[harmonic transition-state theory on r²SCAN+rVV10//rev-vdW-DF2] CCHO(ads) → CCO(ads) + H(ads) on the Mo(111) surface (remark: the same calculation in rev-vdW-DF2 missed its lab check on barriers): log10 of the forward rate constant in s⁻¹ (200 °C) = 8.5, log10 of the forward rate constant in s⁻¹ (300 °C) = 9.4, log10 of the forward rate constant in s⁻¹ (400 °C) = 9.9, log10 of the backward rate constant in s⁻¹ (300 °C, per site at unit coverages) = 4.9
[harmonic transition-state theory on RPBE//rev-vdW-DF2] I transfer from adsorbed SiCl2I2 to the Mo/Si-terminated tetragonal MoSi2(110) surface to give SiCl2I* and I* (remark: the barrier may be too low, as DFT didn't follow the whole path): log10 of the forward rate constant in s⁻¹ (200 °C) = 9.7, log10 of the forward rate constant in s⁻¹ (300 °C) = 10.2, log10 of the forward rate constant in s⁻¹ (400 °C) = 10.5, log10 of the backward rate constant in s⁻¹ (300 °C, per site at unit coverages) = 4.4, log10 of the reaction probability per collision from the gas (300 °C) = 0.0
[harmonic transition-state theory on RPBE//rev-vdW-DF2] CH2NH2(a) → CHNH2(a) + H(a) on the Al-terminated (100) face of RuAl: log10 of the forward rate constant in s⁻¹ (200 °C) = -2.1, log10 of the forward rate constant in s⁻¹ (300 °C) = 0.7, log10 of the forward rate constant in s⁻¹ (400 °C) = 2.6, log10 of the backward rate constant in s⁻¹ (300 °C, per site at unit coverages) = 10.8
[harmonic transition-state theory on r²SCAN+rVV10//rev-vdW-DF2] the reaction SiN* → N* + Si* on Al-terminated Al3Ta(110) (remark: the same calculation in rev-vdW-DF2 missed its lab check on barriers): log10 of the forward rate constant in s⁻¹ (200 °C) = 3.2, log10 of the forward rate constant in s⁻¹ (300 °C) = 4.9, log10 of the forward rate constant in s⁻¹ (400 °C) = 6.1
[harmonic transition-state theory on RPBE//rev-vdW-DF2] CHC(O)O(ads) → CC(O)O(ads) + H(ads) on the Ru(10-15) surface: log10 of the forward rate constant in s⁻¹ (200 °C) = 12.9, log10 of the forward rate constant in s⁻¹ (300 °C) = 13.0, log10 of the forward rate constant in s⁻¹ (400 °C) = 13.1, log10 of the backward rate constant in s⁻¹ (300 °C, per site at unit coverages) = 4.9
[harmonic transition-state theory on optB88-vdW//rev-vdW-DF2] the reaction SiIN(C(CH3)(NCH3))(CH3)* → Me-amd* + SiI* on Si-terminated CoSi2(111), Me-amd: N,N'-dimethylacetamidinate (remark: the same calculation in rev-vdW-DF2 missed its lab check on barriers): log10 of the forward rate constant in s⁻¹ (200 °C) = 1.2, log10 of the forward rate constant in s⁻¹ (300 °C) = 3.2, log10 of the forward rate constant in s⁻¹ (400 °C) = 4.6, log10 of the backward rate constant in s⁻¹ (300 °C, per site at unit coverages) = 6.1
[harmonic transition-state theory on RPBE//rev-vdW-DF2] CH3NCH(a) → CH2NCH(a) + H(a) on the Si-terminated (111) face of NiSi2: log10 of the forward rate constant in s⁻¹ (200 °C) = 1.0, log10 of the forward rate constant in s⁻¹ (300 °C) = 3.0, log10 of the forward rate constant in s⁻¹ (400 °C) = 4.3
[harmonic transition-state theory on optB88-vdW//rev-vdW-DF2] CHC(O)O(ads) → CHCO(ads) + O(ads) on the Cu(111) surface (remark: the same calculation in rev-vdW-DF2 missed its lab check on barriers): log10 of the forward rate constant in s⁻¹ (200 °C) = 9.3, log10 of the forward rate constant in s⁻¹ (300 °C) = 10.0, log10 of the forward rate constant in s⁻¹ (400 °C) = 10.4, log10 of the backward rate constant in s⁻¹ (300 °C, per site at unit coverages) = 8.8
[harmonic transition-state theory on optB88-vdW//rev-vdW-DF2] CH3CH2CH2CH2(ads) → CH3CH2CHCH2(ads) + H(ads) on the Rh(111) surface (remark: the same calculation in rev-vdW-DF2 missed its lab check on barriers): log10 of the forward rate constant in s⁻¹ (200 °C) = 9.1, log10 of the forward rate constant in s⁻¹ (300 °C) = 9.8, log10 of the forward rate constant in s⁻¹ (400 °C) = 10.3, log10 of the backward rate constant in s⁻¹ (300 °C, per site at unit coverages) = 6.9
[harmonic transition-state theory on rev-vdW-DF2] the reaction C2H5* → CH3CH* + H* on Si-terminated ZrSi2(021) (axes c < a < b) (remark: this method missed its lab check on barriers): log10 of the forward rate constant in s⁻¹ (200 °C) = 3.2, log10 of the forward rate constant in s⁻¹ (300 °C) = 4.9, log10 of the forward rate constant in s⁻¹ (400 °C) = 6.1, log10 of the backward rate constant in s⁻¹ (300 °C, per site at unit coverages) = 6.9
[harmonic transition-state theory on rev-vdW-DF2] the reaction Si2H6* + F* → SiH3SiH2* + HF* on Si-terminated PtSi(011) (axes b < a < c) (remark: this method missed its lab check on barriers; only an estimate, as no saddle converged): log10 of the forward rate constant in s⁻¹ (200 °C, per site at unit coverages) = 0.9, log10 of the forward rate constant in s⁻¹ (300 °C, per site at unit coverages) = 2.8, log10 of the forward rate constant in s⁻¹ (400 °C, per site at unit coverages) = 4.2, log10 of the backward rate constant in s⁻¹ (300 °C, per site at unit coverages) = 9.8
[harmonic transition-state theory on r²SCAN+rVV10//rev-vdW-DF2] the reaction Al(C2H5)3* + TiBr4* → Al(C2H5)3Br* + TiBr3* on Al-terminated γ-TiAl(110) (remark: the same calculation in rev-vdW-DF2 missed its lab check on barriers; the saddle is only one stage's, and another may be higher; DFT didn't follow the whole path; the slab's lower magnetic state isn't used): log10 of the forward rate constant in s⁻¹ (200 °C, per site at unit coverages) = 5.3, log10 of the forward rate constant in s⁻¹ (300 °C, per site at unit coverages) = 6.8, log10 of the forward rate constant in s⁻¹ (400 °C, per site at unit coverages) = 7.9